{"formula": "Ba₄Mg(CN₂)₄F₂", "sg": "P2₁/c, #14", "case": "p-type carriers", "xc": "HSE06 with spin–orbit coupling", "thermoelectric power (TEP) at room temperature with doping of 1e+18 per cubic centimetre [uV/K]": 607, "thermoelectric power (TEP) at room temperature with doping of 1e+19 per cubic centimetre [uV/K]": 411, "thermoelectric power (TEP) at room temperature with doping of 1e+20 per cubic centimetre [uV/K]": 227, "thermoelectric power (TEP) at room temperature with doping of 1e+21 per cubic centimetre [uV/K]": 79}